DFT results

underdense amorphous InGaZnO4 of density 5.24 g/cm³, In atom (bonded to 5 O; 3.74 Å from the defect) at an O vacancy (charge 0; the missing O was bonded to 2 Ga and 1 Zn; nearest metals Ga at 1.6 Å, Ga at 1.7 Å, Zn at 2.6 Å, Ga at 3.3 Å and Zn at 3.5 Å)
functional: HSE06 on r2SCAN geometries
remark: such values missed their lab check, which had only other elements; a learned potential made the glass
¹¹⁵In NMR quadrupolar coupling parameter C_Q: -360 MHz